Simulation summary

cubic ZrRh3(111)/cubic Rb2O(111) Schottky contact
functional: r2SCAN+rVV10 with HSE06 band edges
remark: this method failed a lab check: a barrier's change between two metals on one substrate
barrier height Φ_Bn: 2.02 eV
barrier height Φ_Bp: 0.725 eV

Rh(111)/LaAlO3(10−10) (rhombohedral perovskite type) interface
functional: r2SCAN+rVV10 with HSE06 band edges
barrier height Φ_Bn: 2.44 eV

Sc(10-10)/single-layer α-In2Se3 (tetrahedral In down)
functional: r2SCAN+rVV10 with HSE06 band edges
remark: the sheet didn't stay whole; this method failed a lab check: a barrier's change between two contacts, against spectra
barrier height Φ_Bn: 0.398 eV
barrier height Φ_Bp: 1.14 eV

cubic AuZn(110)/tetragonal La2O2Te(103) Schottky contact
functional: r2SCAN+rVV10 with HSE06 band edges
remark: this method failed a lab check: a barrier's change between two metals on one substrate
barrier height Φ_Bn: 1.60 eV
barrier height Φ_Bp: 1.02 eV

cubic CoSi2(111)/cubic CaO(100) Schottky contact
functional: r2SCAN+rVV10 with HSE06 band edges
remark: this method failed a lab check: a barrier's change between two metals on one substrate
barrier height Φ_Bn: 1.81 eV
barrier height Φ_Bp: 3.50 eV

hexagonal NbN(10-10)/tetragonal Cu2HgSiTe4(001) Schottky contact
functional: r2SCAN+rVV10 with HSE06 band edges
remark: this method failed a lab check: a barrier's change between two metals on one substrate
barrier height Φ_Bn: 0.618 eV
barrier height Φ_Bp: 0.0752 eV

tetragonal Ni3P(110)/rhombohedral Y6WO12(10-11) Schottky contact
functional: r2SCAN+rVV10 with HSE06 band edges
remark: this method failed a lab check: a barrier's change between two metals on one substrate
barrier height Φ_Bn: 1.09 eV
barrier height Φ_Bp: 3.33 eV

CoAl/AlP(110) contact
functional: r2SCAN with HSE06 band edges
remark: this method failed a lab check: a barrier's change between two contacts on one III–V crystal; this method failed a lab check: a barrier's change between two nitrides or other such compounds on Si or Ge
barrier height Φ_Bn: 0.495 eV
barrier height Φ_Bp: 1.76 eV

P-3m1 TiSe2(0001) on Pnma GeS(100)
functional: r2SCAN+rVV10 with HSE06 band edges
remark: this method failed a lab check: a barrier's change between two metals on one substrate
barrier height Φ_Bn: 1.53 eV
barrier height Φ_Bp: 0.158 eV

Os/InAlAs2(110) contact
functional: r2SCAN with HSE06 band edges
remark: this method failed a lab check: a barrier's change between two contacts on one III–V crystal; this method failed a lab check: a barrier's change between two nitrides or other such compounds on Si or Ge
barrier height Φ_Bn: 0.0835 eV
barrier height Φ_Bp: 1.28 eV

Fm-3m Al(100) on P42/nmc HfO2(100), fit 4
functional: r2SCAN+rVV10 with HSE06 band edges
remark: this method failed a lab check: a barrier's change between two metals on one substrate
barrier height Φ_Bn: 1.53 eV
barrier height Φ_Bp: 4.78 eV
measured: Al on HfO2: Schottky barrier for electrons 2.3 eV (film, Al/HfO2/SiO2/Si stack, internal photoemission)

marcasite-type NiSb2(101)/tetragonal GeO2(100) Schottky contact
functional: r2SCAN+rVV10 with HSE06 band edges
remark: this method failed a lab check: a barrier's change between two metals on one substrate
barrier height Φ_Bn: 0.245 eV
barrier height Φ_Bp: 3.50 eV

GaN with an a-Si0.9P0.1O2.05 overlayer
functional: r2SCAN with hybrid band edges
remark: a learned potential made the glass; this method failed a lab check: barrier for electrons
electron barrier height: 4.01 eV

ErAs on AlAs(110)
functional: r2SCAN with HSE06 band edges
remark: this method failed a lab check: a barrier's change between two contacts on one III–V crystal; this method failed a lab check: a barrier's change between two nitrides or other such compounds on Si or Ge; 4f levels left out
barrier height Φ_Bn: 1.09 eV
barrier height Φ_Bp: 0.904 eV

monolayer phosphorene on Rh(111)
functional: r2SCAN+rVV10 with HSE06 band edges
remark: the sheet didn't stay whole; this method failed a lab check: a barrier's change between two contacts, against spectra
barrier height Φ_Bn: 0.534 eV
barrier height Φ_Bp: 0.983 eV

Ti5Si3/Ga2AsSb(001) contact
functional: r2SCAN with HSE06 band edges
remark: this method failed a lab check: a barrier's change between two contacts on one III–V crystal; this method failed a lab check: a barrier's change between two nitrides or other such compounds on Si or Ge
barrier height Φ_Bn: 0.278 eV
barrier height Φ_Bp: 0.134 eV